{"compound": "AlCl3 adsorbed on Al/Co-terminated CoAl(110) precovered with 14.3 Al per nm²", "system": "0.91 nm² cell", "method": "rev-vdW-DF2", "shortest Al-Al bond length at the adsorbate/surface interface [angstrom]": 2.73, "shortest Cl–Al bond length between adsorbate and surface [angstrom]": 2.39, "r_max(Al–Cl), adsorbate-internal bonds [angstrom]": 2.34}
{"compound": "Al(N(CH3)3) adsorbed on Al/Cu-terminated η2-CuAl(001) (axes b < c < a)", "method": "rev-vdW-DF2", "shortest Al-Al bond length at the adsorbate/surface interface [angstrom]": 2.59, "shortest Al–Cu bond length between adsorbate and surface [angstrom]": 2.64, "d(Al–N) in the adsorbate [angstrom]": 2.10, "d(C–N) in the adsorbate [angstrom]": 1.48}
{"compound": "AlCl3F on the Al-terminated (110) surface of D0₂₃ ZrAl3", "method": "rev-vdW-DF2", "remark": "some starts fell apart, so it may be short-lived", "shortest Al-Al bond length at the adsorbate/surface interface [angstrom]": 2.85, "shortest Al–Zr bond length between adsorbate and surface [angstrom]": 2.89, "shortest Cl–Al bond length between adsorbate and surface [angstrom]": 2.34, "shortest F–Al bond length between adsorbate and surface [angstrom]": 1.86, "r_max(Al–Cl), adsorbate-internal bonds [angstrom]": 2.46, "d(Al–F) in the adsorbate [angstrom]": 1.91}
{"compound": "Al(CH3)2 adsorbed on Al-terminated θ-CuAl2(001) precovered with 3.8 (Cp) per nm²", "system": "periodic surface cell of 1.83 square nanometres", "method": "rev-vdW-DF2", "remark": "the surface itself rearranges; an adsorbed state may be short-lived; the search may have missed a lower arrangement of the layer", "shortest Al-Al bond length at the adsorbate/surface interface [angstrom]": 2.70, "d(Al–C) in the adsorbate [angstrom]": 1.99, "r_max(C–H), adsorbate-internal bonds [angstrom]": 1.11}
{"compound": "AlH(CH3) adsorbed on Al/Rh-terminated RhAl(110) precovered with 15.8 Al per nm²", "system": "1.01 nm² cell", "method": "rev-vdW-DF2", "remark": "the surface itself rearranges; an adsorbed state may be short-lived", "shortest Al-Al bond length at the adsorbate/surface interface [angstrom]": 2.66, "shortest H–Al bond length between adsorbate and surface [angstrom]": 1.73, "d(Al–C) in the adsorbate [angstrom]": 1.97, "d(C–H) in the adsorbate [angstrom]": 1.10, "d(Al–H) in the adsorbate [angstrom]": 1.84}
{"compound": "Al(N(CH3)2)Cl2 fragment on the aluminum-terminated NiAl(100) surface", "method": "rev-vdW-DF2", "shortest Al-Al bond length at the adsorbate/surface interface [angstrom]": 2.51, "shortest N–Al bond length between adsorbate and surface [angstrom]": 2.03, "shortest Cl–Al bond length between adsorbate and surface [angstrom]": 2.35, "d(Al–N) in the adsorbate [angstrom]": 2.00, "d(C–N) in the adsorbate [angstrom]": 1.49, "r_max(Al–Cl), adsorbate-internal bonds [angstrom]": 2.38}